bare Ru(0001) versus amorphous Ta2O5 with 4.7 OH per nm², initial uptake of tricarbonyl(trimethylenemethane)ruthenium after the inhibitor aniline (100 Pa; a full layer wherever it stays), precursor at 10 Pa
functional: transition-state theory on optB88-vdW//r2SCAN+rVV10 (no better than guessing on published processes)
remark: r2SCAN+rVV10 missed its lab check on sticking probabilities; first steps on ideal surfaces, not a film's selectivity; one patch of a glass that a learned potential made; the limits are for a further step that takes 1 s or no time; the slab has a lower form; this approach missed its lab check on selectivity; uptake on Ru(0001) may be too high; uptake on Ta2O5 may be too low
lower limit of log10 of the uptake rate on Ru(0001) over that on Ta2O5 (150 °C): 5.2
upper limit of log10 of the uptake rate on Ru(0001) over that on Ta2O5 (150 °C): 7.1